Calculated properties

B1WC predicts that Cu2CaSiSe3Te [Amm2, no. 38] (ordered, space group Cm, 41% unlike pairs) (remark: doubtful: it includes the strain energy of another functional's geometry) has an energy relative to the Cm order with 54% unlike pairs of 7.318 meV/atom.

MACE-MPA-0 (machine-learned potential) gives GaSc2YN4 [P1, no. 1] (ordered, space group Cm, 46% unlike pairs) an energy relative to the Cm order with 54% unlike pairs of 19.09 meV/atom.

DFT (PBEsol) predicts that ordered InP0.375Sb0.625 [Cm, no. 8] (ordered, space group Cm, 42% unlike pairs) has an energy relative to the Cm order with 54% unlike pairs of 4.731 meV/atom.

r2SCAN meta-GGA gives Zn2CdHg2Se2Te3 [P1] (P1 order with 54% unlike pairs) (remark: doubtful: it includes the strain energy of another functional's geometry) an energy relative to the Cm order with 54% unlike pairs of 0.625 meV/atom.